Calculated properties

Q: What does r2SCAN+U+rVV10 give for Cu2 In1 O4(110) surface (space group I41/a, no. 88) (remark: may be polar)?
A: The γ_surf is 1.71 J/m2.

Task: estimate the r2SCAN result for Li2 O3 Sn1(021) surface (space group C2/m, no. 12).
Answer: γ_surf 1.04 J/m2